r²SCAN predicts that a Fe interstitial defect in GaN (q = +1, spin state 2S = 3) has a Fe–N distance to the 3 nearest N neighbors of 2.10 Å, a Fe–N bond-stretching stiffness for each of the 3 N atoms closest to Fe of 6.3 eV/Å², a Fe–Ga distance to the 3 nearest Ga neighbors of 2.30 Å, a Fe–Ga bond-stretching stiffness for each of the 3 Ga atoms closest to Fe of 9.1 eV/Å², a Fe–N distance (4th to 6th nearest N atoms) of 2.52 Å and a bond-stretching force constant k between Fe and its 4th through 6th closest N atoms of 1.2 eV/Å².